DFT results

SevenNet-0 (machine-learned potential) gives Zn3S2Se (space group Imm2, no. 44) a volume of 21.3 Å³ per atom. WC predicts that intermetallic PdCu3 (space group R-3m, no. 166) (under -1% of biaxial strain in the (111) plane) has a density of states within about 0.4 eV of the Fermi energy of 0.369 states/eV per atom. HSE06 predicts that Ge3N4 (space group I-43d, no. 220) has a calculated widest DOS gap near the Fermi level EF of 3.466 eV and a calculated highest occupied to lowest unoccupied eigenvalue gap of 3.466 eV. HSE06@PBE predicts that the (11-20) face of indium gallium phosphide (InGaP2) (space group P3m1, no. 156) (6.1 Å film) has a conduction band minimum below the vacuum level of 4.19 eV.